First-principles data

[RPBE] a single Ni adatom on Cu(111) (remark: the same calculation in r2SCAN+rVV10 missed its lab check on barriers): hopping diffusion barrier in the easiest direction = 0.042 eV
[r2SCAN+rVV10] lone Si ad-atom on Ta(110) (remark: this method missed its lab check on barriers): hopping diffusion barrier in the easiest direction = 0.797 eV
[r2SCAN+rVV10] single Mo atom adsorbed on a pseudomorphic Pt bilayer on Ru(0001) (remark: not checked against measurements; the adatom is metastable, as it's lower once it enters or rearranges the surface; functionals disagree on its spin; the added element's arrangement is assumed): hopping diffusion barrier in the easiest direction = 0.159 eV
[PBEsol] isolated Cu adatom on Mo(110) whose top layer contains Ni at a fraction of 1/4 (remark: not checked against measurements; the added element's arrangement is assumed): hopping diffusion barrier in the easiest direction = 0.548 eV
[PBEsol] a single Cu adatom on W(110) with Cr in a quarter of its top layer (remark: not checked against measurements; the added element's arrangement is assumed): hopping diffusion barrier in the easiest direction = 0.458 eV
[r2SCAN+rVV10] lone Si ad-atom on Ir(111) (remark: this method missed its lab check on barriers): hopping diffusion barrier in the easiest direction = 0.350 eV
[RPBE] lone Co ad-atom on Rh(100) (remark: the same calculation in r2SCAN+rVV10 missed its lab check on barriers): hopping diffusion barrier in the easiest direction = 0.759 eV, barrier for exchange with a surface atom = 1.074 eV
[RPBE] one Co adatom on Co(0001) with substitutional Cu at x = 0.25 in the first atomic layer (remark: not checked against measurements; the added element's arrangement is assumed): hopping diffusion barrier in the easiest direction = 0.558 eV
[RPBE] a single Cu adatom on Ag(111) (remark: the same calculation in r2SCAN+rVV10 missed its lab check on barriers): hopping diffusion barrier in the easiest direction = 0.072 eV